DFT results

compound, symmetry, method, remark, "energy of mixing ΔE_mix (reference states: Sc₃InN₄ and Al₃InN₄, both in space group C2/m) [meV per atom]"
Sc₂AlInN₄, Cm, PW91, doubtful: it includes the strain energy of another functional's geometry, 40.67